Simulation summary

trigonal tantalum tungsten carbide TaWC (P3m1)
functional: r2SCAN meta-GGA
theoretical E_g: 0.00 eV

tetragonal cesium calcium cadmium selenide Cs4CaCdSe4 (I-4)
functional: HSE06 hybrid DFT
theoretical E_g: 2.92 eV